First-principles data

| Formula | System | Theory | Remark | Result |
|---|---|---|---|---|
| gaseous AlMe2(PH3) | name: dimethyl(phosphine)aluminium | r2SCAN-D4//ωB97X-D3(BJ) | not checked against measurements; another form is lower in this method | adiabatic electron affinity (the anion is in loosely held pieces) 0.35 eV; anion vertical detachment energy (the anion is in loosely held pieces) 1.08 eV |
| CdTe (F-43m) with Sb on 6.25% of the Te sites (9.0×10²⁰ cm⁻³) | periodic array of neutral dopants, at the undoped r2SCAN+rVV10 lattice, no spin-orbit coupling | LAK on r2SCAN geometries | not checked against measurements | number of free holes per dopant 1 |